Task: estimate the rev-vdW-DF2 result for Hf_Nb (next to 4 Mo and 4 Rh) in Nb4Mo3Rh in Pmmm (1-in-16 replacement) (remark: doubtful: it includes the strain energy of another functional's geometry).
Answer: substitution energy E_sub -0.63 eV

Task: estimate the r2SCAN result for a neutral P vacancy (site 4 of 7) in In7GaP7Sb in Cm (32-atom cell, from the pure elements) (remark: doubtful).
Answer: formation energy E_f 2.45 eV

Task: estimate the PET-OMat-S (machine-learned potential) result for the (010) surface of Sc6PAs5 in C2/m (17.1 Å film).
Answer: γ_surf 1.28 J m⁻²

Q: What does r2SCAN give for N_i^0 in MgTa2Pd9 in P4/mmm (24-atom simulation cell, with respect to the elemental phases)?
A: The formation energy E_f is 1.00 eV.

Q: What does r²SCAN+rVV10 give for the (100) surface plane of VNi5 in Cmmm (5.2 Å thick)?
A: The γ_surf is 3.10 J m⁻².

Task: estimate the PBEsol result for the (100) surface plane of RhPd4Ni4 in I4/mmm (7.9 Å thick).
Answer: total magnetic moment per atom 0.62 Bohr magnetons per atom

Q: What does vdW-DF-cx give for a (001) film of Ba3Pd3Cu (about 15 Å thick (on the ordered crystal's own axes))?
A: The mean density of states in a window of roughly ±0.2 eV centred on EF is 0.331 states/eV per atom.

Task: estimate the r2SCAN result for MgPt4Ni2Pd2 in Imm2 (remark: doubtful).
Answer: heat of formation -0.24 eV/atom

Q: What does PBEsol give for CuAsSe in Pnma?
A: The heat of formation is -0.10 eV/atom.

Q: What does optB88-vdW give for Ir_Hf in tetragonal HfO2 (1-in-8 replacement) (remark: doubtful)?
A: The calculated largest gap near EF is 1.646 eV.
Measurements on undoped HfO2 (phase not stated) find a band gap of 5.9 eV.

Q: What does vdW-DF-C09 give for the (110) surface plane of Zr2AgIn in P4/mmm (8.8 Å thick) (remark: doubtful)?
A: The mean density of states in a window of roughly ±0.2 eV centred on EF is 1.184 states/eV per atom.

Q: What does r2SCAN give for the (11-20) surface plane of RaGaAs in P3m1 (10.9 Å thick)?
A: The γ_surf is 0.39 J m⁻².

Q: What does r2SCAN give for the (110) surface plane of tetragonal MgF2 (9.8 Å thick)?
A: The ionization potential (IP) is 9.21 eV.

Task: estimate the PET-OMat-S (machine-learned potential) result for Nb_V (next to 4 Pt and 10 V) in V7Pt in I4/mmm (1-in-28 replacement).
Answer: substitution energy E_sub 0.15 eV

Task: estimate the PBEsol result for the (11-20) surface plane of BaSrIrGa in R3m (4.3 Å thick).
Answer: work function 2.54 eV

Task: estimate the PBEsol result for Va_Ga^0 (site 3 of 3) in Ca4MgGa3 in P4/mmm (32 atoms/cell).
Answer: mean density of states in a window of roughly ±0.4 eV centred on EF 0.554 states/eV per atom

Task: estimate the PBEsol result for CsRbAg2Br6 in I-4m2.
Answer: heat of formation -1.06 eV/atom

Q: What does r2SCAN give for a (001)-oriented film of Nb3WMo2 (thickness ≈ 14 Å, indexed as {110} in the underlying cubic cell, Co substituted for the outermost Mo)?
A: The work function is 4.35 eV.

Task: estimate the BLYP result for the (10-11) surface plane of AlB2-type TiB2 (12.1 Å thick).
Answer: mean density of states in a window of roughly ±0.2 eV centred on EF 0.259 states/eV per atom

Q: What does r2SCAN give for Na_Ti in geikielite (MgTiO3) (1-in-8 replacement)?
A: The substitution energy E_sub is 11.29 eV.

Q: What does PBEsol give for the (001) surface plane of Sc3Ir2Ga4 in C2/m (13.9 Å thick)?
A: The mean density of states in a window of roughly ±0.2 eV centred on EF is 0.577 states/eV per atom.

Task: estimate the HSE06 result for SrCaSnO4 in Cmcm.
Answer: heat of formation -2.44 eV/atom

Task: estimate the r2SCAN result for CoRh2SeS3 in R-3m.
Answer: heat of formation -0.51 eV/atom

Q: What does PBEsol give for Nb substituting for Hf (6-fold site) in Ca4Hf4O11 in Pm (1 in 8) (remark: doubtful: the moment doesn't fit the electron count, so bands are partly filled on this k-mesh)?
A: The net spin magnetization integrated over the cell is 0.555 μ_B and the maximum atom-resolved spin moment is 0.245 μ_B.